compound & system & theory & remark & ²H QCC (C_Q) [MHz] & asymmetry parameter of the nuclear quadrupole interaction \\
\hline
amorphous InGaZnO4 (cooled at 270 K/ps) & H atom (of a hydroxyl; nearest O at 0.978 and 1.89 Å; its O has In at 2.15 Å (which has 5 O), In at 2.18 Å (6 O), In at 2.43 Å (7 O)) at interstitial H (charge +1; as a hydroxyl; nearest metals In at 2.6 Å, In at 2.7 Å, In at 2.8 Å, Ga at 2.8 Å and Zn at 2.9 Å) & r²SCAN & such values missed their lab check, which had only other elements; a learned potential made the glass; includes a lasting rearrangement of the glass & 0.256 & 0.04 \\